KAlPoTe in I2_12_12_1, orthorhombic
functional: HSEsol
net magnetic moment μ: 0.00 μ_B/atom